Simulation summary

rutile-structured TiO₂ with Ti-site Ge substitution (1 in 8 f.u.) ((110) film clamped to the lattice of SnO2, space group P1, the ideal rutile cell's axes a ≤ b, single domain at 0 K and fixed strain) was studied in DFT (LDA) (remark: the same calculation in r2SCAN+rVV10 missed its lab check; for one orientation of the dopants; the cell is polar, so this may be a frozen ferroelectric's response; undoped rutile TiO2 comes out much too soft), where its effective dielectric constant perpendicular to the film plane over a ±1 MV/cm field range equals 56.9, its induced out-of-plane polarisation at a field of 1 MV/cm, in the stiffer sense equals 4.53 μC/cm² and its capacitive energy density at 1 MV/cm (E ⊥ film plane, stiffer bias direction) equals 2.23 J/cm³.
The reaction Hf(hfac)* + 3 F* → Hf vacancy + HfF3(hfac)(g) at a top Hf atom (originally bonded to already come out onto the surface, 6.3 Å from its site, and has 6 F) on m-HfO₂(1̄11) fluorinated to 18.3 F per nm² (1.31 nm² supercell with the surface rebuilt) was studied in r²SCAN+rVV10 (remark: not checked against measurements; the surface has many rebuilt forms, and lower ones may exist; the surface is metastable, as it has a lower form), where its E_des of the etch product equals 3.23 eV.
Cl interstitial in amorphous Ga-Zn-O (Ga:Zn = 1:5) (at a site hosting a chloride anion at q = -1, Cl coordinated to two Zn (2.25 Å, 2.62 Å), EF = EC, ½Cl₂ reference) was studied in DD-PBE0 (remark: a learned potential made the glass; not checked against measurements; one site in one model), where its formation energy in charge state -1 equals -2.03 eV.
Within dielectric-dependent range-separated hybrid r²SCAN, C on B's site beside C on N's site in free-standing monolayer h-BN (remark: the conduction band edge is a weakly bound state; such values missed their lab check) is found to have a (0/1+) CTL below the CBM of 6.56 eV and a (1−/0) CTL below the CBM of 0.46 eV.